[r2SCAN on r2SCAN+rVV10 geometries] amorphous SiO2 (low density), one Cl2 molecule, single-cell bottleneck in a ring containing 10 silicon and 10 oxygen atoms, center-to-nearest-atom distance 2.78 Å in the pristine glass, closest approach 2.86 Å between Cl and O (remark: not checked against measurements; the glass is a bond-switching model): percolation barrier for permeation through the glass, measured from the free gas = 0.26 eV, migration barrier from the lowest-energy site to the highest saddle point on the most favorable path through the glass = 0.48 eV
[rev-vdW-DF2 on r2SCAN+rVV10 geometries] organosilicate glass (SiCOH) with two methyl groups to three Si (modelled as Si27C18O45H54), one H2 molecule, at one cell's bottleneck, in a ring of 13 Si and 13 O atoms, centred 1.39 Å from the nearest atom of the undisturbed glass, closest contact H to H 2.20 Å (remark: not checked against measurements; the glass is a bond-switching model): percolation barrier for permeation through the glass, measured from the free gas = 0.26 eV, migration barrier from the lowest-energy site to the highest saddle point on the most favorable path through the glass = 0.42 eV